{"compound": "HNMe2 adsorbed on Si(111), with one Cl on each top Si atom", "system": "coverage 0.87 per nm², intact", "method": "r2SCAN+rVV10", "nearest nonbonded approach of adsorbate H to surface Cl [Å]": 2.79}
{"compound": "HCl on Cl-terminated Ge(111), all top-layer Ge dangling bonds capped by Cl", "system": "coverage 0.80 per nm², intact", "method": "r2SCAN+rVV10", "nearest nonbonded approach of adsorbate H to surface Cl [Å]": 2.80, "largest adsorption-induced change in Cl-H bond length [Å]": 0.004}
{"compound": "W(NtBu)2(NMe2)2 adsorbed on Si0.5Ge0.5(100)-(2×1), with one Cl on each dimer atom", "system": "coverage 0.41 per nm², intact", "method": "r2SCAN+rVV10", "remark": "the gap nearly closes, so it's sensitive to the cell and method; one random arrangement of the alloy", "nearest nonbonded approach of adsorbate H to surface Cl [Å]": 2.85}
{"compound": "SiMe3(NMe2) adsorbed on chlorinated monoclinic HfO2(-111), with 2.3 terminal Cl and 6.9 bridging Cl per nm²", "system": "coverage 0.76 per nm², intact", "method": "r2SCAN+rVV10", "nearest nonbonded approach of adsorbate H to surface Cl [Å]": 2.82, "largest adsorption-induced change in Si-N bond length [Å]": 0.014}